palladium tin platinum telluride (Pd2SnPtTe4) in P-1 (superlattice with 2/2 periodicity) was studied in DFT-PBEsol, where its average volume per atom equals 24.0 A^3/atom. the Bi-Zn compound Bi2Zn in I4/mmm was studied in DFT-r2SCAN, where its average volume per atom equals 27.8 A^3/atom.